DFT results

H transfer from N2H4* to hfac* to form Hhfac* and NH2NH* on the Cu(111) surface, Hhfac: hexafluoroacetylacetone (enol), hfac: hexafluoroacetylacetonate by r2SCAN+rVV10//rev-vdW-DF2 (remark: the same calculation in rev-vdW-DF2 missed its lab check; a lower minimum lies just before the saddle) → E_act vs. separately adsorbed reactants 0.56 eV